DFT results

MnP-type PdSi, biaxially strained by -2% in the (001) plane by DFT (PBEsol) => lowest zone-centre optic mode frequency (negative when imaginary) 102.3 1/cm
tetragonal CaNiAlSi2 (I-4m2) by MACE-MPA-0 (machine-learned potential) => lowest zone-centre optic mode frequency (negative when imaginary) 92.85 1/cm
cubic NaPbIrH6 (F-43m) by vdW-DF-cx => lowest zone-centre optic mode frequency (negative when imaginary) 68.90 1/cm
tetragonal W8Hg (I4/mmm), keeping the Ta8Hg lattice by PET-MAD-S 1.6 (machine-learned potential) => lowest zone-centre optic mode frequency (negative when imaginary) 63.61 1/cm
trigonal TaCo2P2 (P-3m1) by DFT (PBEsol) => lowest zone-centre optic mode frequency (negative when imaginary) 148.2 1/cm
orthorhombic Pb3CdSSe3 (Imm2), biaxially strained by -0.5% in the (001) plane by r2SCAN+rVV10 => lowest zone-centre optic mode frequency (negative when imaginary) 28.97 1/cm
open-framework Si (Si24), ε = +1.6% along [010], all other strain components zero by SevenNet-l3i5 (machine-learned potential) => lowest zone-centre optic mode frequency (negative when imaginary) 59.95 1/cm
ZnSe (R3m) by DFT (PBEsol) => lowest zone-centre optic mode frequency (negative when imaginary) 42.57 1/cm
rhombohedral Ti2GaP (R-3m) by PET-MAD-S 1.6 (machine-learned potential) => lowest zone-centre optic mode frequency (negative when imaginary) 168.0 1/cm
tetragonal MoPt3Cu2 (P4/mmm) by PET-MAD-S 1.6 (machine-learned potential) => lowest zone-centre optic mode frequency (negative when imaginary) 68.09 1/cm
monoclinic Li5AuO4 (C2/m) by r2SCAN meta-GGA => lowest zone-centre optic mode frequency (negative when imaginary) 177.8 1/cm, ε_∞ (isotropic average) 3.583, n_avg (long-wavelength limit, mean over directions) 1.893
Sc2SbBi (P63/mmc), at 1 GPa by PET-OMat-S (machine-learned potential) => lowest zone-centre optic mode frequency (negative when imaginary) 54.14 1/cm
monoclinic Mo3Ag (P2/m) by DFT (PBEsol) => lowest zone-centre optic mode frequency (negative when imaginary) 58.08 1/cm
tetragonal AuInS2 (P-4m2) by r2SCAN meta-GGA => lowest zone-centre optic mode frequency (negative when imaginary) -42.56 1/cm
NbO2F (Cc) by r2SCAN+D3(BJ) => lowest zone-centre optic mode frequency (negative when imaginary) 72.76 1/cm
tetragonal MgTiCu4In2 (P4/mmm) by DFT (PBEsol) => lowest zone-centre optic mode frequency (negative when imaginary) 41.21 1/cm, ρ_ph(300 K) in the ab plane 22.11 micro-ohm cm, e-ph resistivity at 300 K (I ∥ c) 14.75 micro-ohm cm, λ 0.275, electron mean free path λ (300 K) 8.962 nm
tetragonal Pd5Ni (P4/mmm) by HSE06 hybrid DFT (remark: doubtful: the run may have ended in a false, metastable or unconverged electronic or spin state) => lowest zone-centre optic mode frequency (negative when imaginary) -152.7 1/cm
monoclinic CsHF (C2/m), pressurized to 3 GPa by DFT (PBEsol) => lowest zone-centre optic mode frequency (negative when imaginary) 35.29 1/cm, ε_∞ (isotropic average) 2.542, n_avg (long-wavelength limit, mean over directions) 1.595
orthorhombic Y2NiSi (Amm2) by HSE06 hybrid DFT => lowest zone-centre optic mode frequency (negative when imaginary) 118.8 1/cm
trigonal Sn3SeTe2 (P3m1) by r2SCAN meta-GGA => lowest zone-centre optic mode frequency (negative when imaginary) 44.48 1/cm
orthorhombic ordered KNa0.5Li0.5S0.5Se0.5 (Pmm2), biaxially strained by -1% in the (100) plane by r2SCAN+D3(BJ) => lowest zone-centre optic mode frequency (negative when imaginary) 83.39 1/cm, ε_∞ (isotropic average) 3.478, n_avg (long-wavelength limit, mean over directions) 1.865
trigonal Rb2LiRhBr6 (P-3m1) by r2SCAN meta-GGA => lowest zone-centre optic mode frequency (negative when imaginary) 27.50 1/cm, ε_∞ (isotropic average) 3.426, n_avg (long-wavelength limit, mean over directions) 1.851
K2Mg2SbBi (P4mm) by r2SCAN meta-GGA => lowest zone-centre optic mode frequency (negative when imaginary) 68.51 1/cm, direction-averaged lattice contribution to the thermal conductivity at 300 K 2.814 W/m-K, phonon thermal conductivity perpendicular to the c-axis at 300 K 3.696 W/m-K, lattice thermal conductivity in the c direction at 300 K 1.049 W/m-K, isotropic average of the lattice thermal conductivity tensor at 300 K in the absence of isotopic disorder 2.854 W/m-K
SrZnO2 (Pnma) by DFT (PBEsol) => lowest zone-centre optic mode frequency (negative when imaginary) 42.15 1/cm, ε_∞ (isotropic average) 4.317, n_avg (long-wavelength limit, mean over directions) 2.078